Computed values

Mg at the (20-21)[1-210] symmetric tilt grain boundary in hcp Ru, substituting on the most open Ru site, one solute atom per 0.72 nm² | DFT-r2SCAN (remark: this method missed its lab check) | segregation energy from a substitutional site in bulk Ru (negative if bound) -0.99 eV
phosphorus segregated at the Ru(0001)∥TiN(001) coincidence interface, Γ = 1/1.01 atoms/nm², 16:11 interface supercell, twisted by 4.3°, TiN lattice strained 3.1% and -0.2% | DFT-PBEsol (remark: not checked against measurements; an idealized interface, with no sites tried inside the TiN) | segregation energy from a substitutional site in bulk Ru (negative if bound) (most stable site) -2.02 eV
Cl at the Ru(0001)/Ta-terminated WC-type TaN(0001) coincidence interface, solute at an Ru site, 3.3 Å from the interface plane, 1.01 nm² of interface per solute atom, matching 16:13 surface unit cells, rotated 13.9°, TaN at 2.2% and 2.2% strain | DFT-r2SCAN (remark: not checked against measurements; an idealized interface, with no sites tried inside the TaN) | segregation energy from a substitutional site in bulk Ru (negative if bound) -0.64 eV
aluminum at the coincidence-lattice interface between Ru(0001) and the O-terminated (0001) face of α-quartz SiO2, Γ = 1/0.82 atoms/nm², 13:4 interface supercell, twisted by 13.9°, SiO2 lattice strained -0.9% and -0.9% | DFT-r2SCAN (remark: not checked against measurements; an idealized interface, with no sites tried inside the SiO2; may depend strongly on the coverage) | segregation energy from a substitutional site in bulk Ru (negative if bound) (most stable site) -3.00 eV